{"formula": "Tl2BaCd2Se4", "sg": "No. 12", "xc": "PBEsol", "G_VRH [GPa]": 6.50, "Hill-averaged Young's modulus [GPa]": 17.71, "Hill-averaged Poisson ratio": 0.362, "longitudinal wave velocity of the polycrystalline aggregate [km/s]": 2.134, "polycrystalline shear wave velocity [km/s]": 0.993}
{"formula": "PrTiGe", "sg": "P4/nmm", "case": "+0.8% biaxial strain in the (100) plane", "xc": "r2SCAN+SOC", "remark": "doubtful", "magnetic moment per atom [μB per atom]": 1.32}
{"formula": "Re5Ga", "sg": "No. 65", "xc": "MS-B86bl", "E_form [eV atom⁻¹]": 0.18}
{"formula": "Rh3PtCu4", "sg": "P2/m", "case": "at 8 GPa", "xc": "BLYP", "density of states within about 0.2 eV of the Fermi energy [states/eV per atom]": 0.835}
{"formula": "TaSeS", "sg": "Pm", "xc": "BEEF-vdW", "density of states within about 0.4 eV of the Fermi energy [states/eV per atom]": 0.524}
{"formula": "CdSn2Se3", "sg": "Immm", "xc": "SCAN", "E_form [eV atom⁻¹]": -0.42}
{"formula": "NpAsTe", "sg": "No. 129", "xc": "PBEsol+SOC", "density of states within about 0.2 eV of the Fermi energy [states/eV per atom]": 1.985, "largest local spin magnetic moment μ_spin [μ_B]": 3.164, "maximum absolute site-resolved orbital moment m_orb [μ_B]": 3.363}
{"formula": "Lu2Pt", "sg": "No. 62", "xc": "r2SCAN", "E_form [eV atom⁻¹]": -1.07}